Calculated properties

Task: estimate the DFT-r2SCAN result for ScMgPt2Al2 in P-3m1.
Answer: absorption of a small sphere in water (400 to 700 nm) 22 μm²/μm³ and absorption of a small sphere in water (700 to 1350 nm) 5.7 μm²/μm³

Task: estimate the DFT-r2SCAN result for NbAlB in Cmcm.
Answer: absorption of a small sphere in water (400 to 700 nm) 7.3 μm²/μm³ and absorption of a small sphere in water (700 to 1350 nm) 7.2 μm²/μm³

Q: What does DFT-r2SCAN give for Ca3Ni4Cu4 in I-43m?
A: The absorption of a small sphere in water (400 to 700 nm) is 22 μm²/μm³ and the absorption of a small sphere in water (700 to 1350 nm) is 4.3 μm²/μm³.

Q: What does DFT-r2SCAN give for SrCaPdAu in F-43m?
A: The absorption of a small sphere in water (400 to 700 nm) is 29 μm²/μm³ and the absorption of a small sphere in water (700 to 1350 nm) is 8.7 μm²/μm³.

Q: What does DFT-r2SCAN give for BaMg8Zn4 in I4/mmm?
A: The absorption of a small sphere in water (400 to 700 nm) is 10 μm²/μm³ and the absorption of a small sphere in water (700 to 1350 nm) is 2.4 μm²/μm³.

Q: What does DFT-r2SCAN give for Sr2Au3Bi in Fmmm?
A: The absorption of a small sphere in water (400 to 700 nm) is 21 μm²/μm³ and the absorption of a small sphere in water (700 to 1350 nm) is 4.6 μm²/μm³.

Task: estimate the DFT-r2SCAN result for Ba₄Ag₂Au₅ in P2/m.
Answer: absorption of a small sphere in water (400 to 700 nm) 26 μm²/μm³ and absorption of a small sphere in water (700 to 1350 nm) 9.6 μm²/μm³

Task: estimate the r2SCAN+rVV10 result for La₈Ir₃Te₄S in R3̄m.
Answer: absorption of a small sphere in water (400 to 700 nm) 8.1 μm²/μm³ and absorption of a small sphere in water (700 to 1350 nm) 8.3 μm²/μm³

Task: estimate the r2SCAN+rVV10 result for BaSrAuAl in R3m.
Answer: absorption of a small sphere in water (400 to 700 nm) 53 μm²/μm³ and absorption of a small sphere in water (700 to 1350 nm) 7.3 μm²/μm³

Q: What does DFT-r2SCAN give for Sc₂ZrCu in P4/mmm?
A: The absorption of a small sphere in water (400 to 700 nm) is 21 μm²/μm³ and the absorption of a small sphere in water (700 to 1350 nm) is 5.7 μm²/μm³.

Task: estimate the r2SCAN+rVV10 result for Tl₄SnSe₃ in I4/mcm.
Answer: absorption of a small sphere in water (400 to 700 nm) 7.2 μm²/μm³ and absorption of a small sphere in water (700 to 1350 nm) 1.9 μm²/μm³

Task: estimate the DFT-r2SCAN result for Sc₆Ag₅ in Immm.
Answer: absorption of a small sphere in water (400 to 700 nm) 27 μm²/μm³ and absorption of a small sphere in water (700 to 1350 nm) 8.8 μm²/μm³

Task: estimate the DFT-r2SCAN result for La₂NiGe in P2₁/m.
Answer: absorption of a small sphere in water (400 to 700 nm) 17 μm²/μm³ and absorption of a small sphere in water (700 to 1350 nm) 6.1 μm²/μm³

Q: What does DFT-r2SCAN give for EuRh₃B₂ in P6/mmm?
A: The absorption of a small sphere in water (400 to 700 nm) is 16 μm²/μm³ and the absorption of a small sphere in water (700 to 1350 nm) is 5.8 μm²/μm³.

Task: estimate the r2SCAN+U result for VMo2O6 in P42/mnm.
Answer: absorption of a small sphere in water (400 to 700 nm) 10 μm²/μm³ and absorption of a small sphere in water (700 to 1350 nm) 16 μm²/μm³

Q: What does DFT-r2SCAN give for LaYCu in I4mm?
A: The absorption of a small sphere in water (400 to 700 nm) is 23 μm²/μm³ and the absorption of a small sphere in water (700 to 1350 nm) is 4.8 μm²/μm³.

Q: What does DFT-r2SCAN give for Mg4TiRh5 in P4/mmm?
A: The absorption of a small sphere in water (400 to 700 nm) is 18 μm²/μm³ and the absorption of a small sphere in water (700 to 1350 nm) is 6.3 μm²/μm³.

Task: estimate the DFT-r2SCAN result for Hf₄GaGe₇ in I4̄m2.
Answer: absorption of a small sphere in water (400 to 700 nm) 9.9 μm²/μm³ and absorption of a small sphere in water (700 to 1350 nm) 3.3 μm²/μm³

Task: estimate the DFT-r2SCAN result for Ru₂AuAl₃ in Cmmm.
Answer: absorption of a small sphere in water (400 to 700 nm) 16 μm²/μm³ and absorption of a small sphere in water (700 to 1350 nm) 5.6 μm²/μm³

Task: estimate the DFT-r2SCAN result for Ca7In3N2 in Cmmm.
Answer: absorption of a small sphere in water (400 to 700 nm) 16 μm²/μm³ and absorption of a small sphere in water (700 to 1350 nm) 10 μm²/μm³

Q: What does DFT-r2SCAN give for Zr₂NiZn₁₆ in R3m?
A: The absorption of a small sphere in water (400 to 700 nm) is 11 μm²/μm³ and the absorption of a small sphere in water (700 to 1350 nm) is 5.3 μm²/μm³.

Q: What does DFT-r2SCAN give for Mg₂Rh₄Zn₂B in I4/mmm?
A: The absorption of a small sphere in water (400 to 700 nm) is 20 μm²/μm³ and the absorption of a small sphere in water (700 to 1350 nm) is 5.6 μm²/μm³.

Task: estimate the r2SCAN+U result for Na₅CeO₄ in C2/m.
Answer: absorption of a small sphere in water (400 to 700 nm) 6.9 μm²/μm³ and absorption of a small sphere in water (700 to 1350 nm) 11 μm²/μm³

Q: What does DFT-r2SCAN give for Mg₄Zn₂In in R3̄m?
A: The absorption of a small sphere in water (400 to 700 nm) is 7.9 μm²/μm³ and the absorption of a small sphere in water (700 to 1350 nm) is 2.3 μm²/μm³.

Task: estimate the DFT-r2SCAN result for Ba2CuGa2 in C2/m.
Answer: absorption of a small sphere in water (400 to 700 nm) 19 μm²/μm³ and absorption of a small sphere in water (700 to 1350 nm) 7.0 μm²/μm³

Q: What does DFT-r2SCAN give for Er₃Cu₄Ge₄ in Immm?
A: The absorption of a small sphere in water (400 to 700 nm) is 11 μm²/μm³ and the absorption of a small sphere in water (700 to 1350 nm) is 5.2 μm²/μm³.

Task: estimate the DFT-r2SCAN result for ScFeNiP2 in I-4m2.
Answer: absorption of a small sphere in water (400 to 700 nm) 15 μm²/μm³ and absorption of a small sphere in water (700 to 1350 nm) 5.8 μm²/μm³

Task: estimate the DFT-r2SCAN result for LaNi₅Ga₂ in Immm.
Answer: absorption of a small sphere in water (400 to 700 nm) 18 μm²/μm³ and absorption of a small sphere in water (700 to 1350 nm) 3.8 μm²/μm³

Task: estimate the DFT-r2SCAN result for Zr₂TaGe₂ in P4/mbm.
Answer: absorption of a small sphere in water (400 to 700 nm) 13 μm²/μm³ and absorption of a small sphere in water (700 to 1350 nm) 5.5 μm²/μm³

Task: estimate the DFT-r2SCAN result for Sr2NiCu6Zn in C2/m.
Answer: absorption of a small sphere in water (400 to 700 nm) 23 μm²/μm³ and absorption of a small sphere in water (700 to 1350 nm) 5.6 μm²/μm³

Task: estimate the DFT-r2SCAN result for Ba₂IrO₄ in I4/mmm.
Answer: absorption of a small sphere in water (400 to 700 nm) 6.2 μm²/μm³ and absorption of a small sphere in water (700 to 1350 nm) 14 μm²/μm³

Task: estimate the DFT-r2SCAN result for ZrZn₈ in I4/mmm.
Answer: absorption of a small sphere in water (400 to 700 nm) 10 μm²/μm³ and absorption of a small sphere in water (700 to 1350 nm) 3.8 μm²/μm³